m-HfO2, Al_Hf center, net spin 2 μB at charge +1 and 1 μB at charge 0 | DFT-HSE06 (remark: the same atoms are lower as another defect; the host also self-traps holes; such energies were too low in their lab check) | vertical photoionization energy (hole release from charge +1): 1.66 eV